First-principles data

With DFT-PBEsol, we obtain for Fe5Ni [P-6m2] (on the lattice of Ru5Ni) a ⟨d⟩ from the Fe site to its 12 NNs of 2.635 angstrom. Calculations on TiNb3Ru8Al4 [R-3m] (+2.4% biaxial strain in the (0001) plane, other dimensions held) with DFT-PBEsol yield a DOS within ~0.4 eV of E_F of 0.282 states/eV per atom, a strain energy of 25.88 meV per atom and an avg. in-plane stress (+ = tension) of 11.97 GPa. With PBE+D3(BJ), we obtain for CdSnO3 [Pnma] (remark: doubtful: it includes the strain energy of another functional's geometry) an energy per atom referenced to the Cm structure of -85.99 meV per atom. With DFT-r2SCAN, we obtain for Sn2SO5 [C2/m] a volume per atom of 15 Å³ per atom. Calculations on ordered HgSe0.25Te0.5S0.25 [Pm] (Pm order with 62% unlike pairs) with PBE+D3 yield a relative energy taking the Pm atomic ordering with 46% unlike-species pairs as zero of 8.947 meV per atom. With r2SCAN+D3(BJ), we obtain for Mo2SSe2Te [P21/m] a reciprocal of the direction-averaged inverse hole effective mass of 1.113 m_0. Calculations on Cd5ZnS6 [P3m1] (+0.5% biaxial strain in the (0001) plane) with DFT-PBEsol yield a computed direct gap E_g,dir of 1.143 eV. Calculations on WTeO6 [P4mm] with DFT-PBE yield a formation energy from the elements of -1.4 eV atom⁻¹.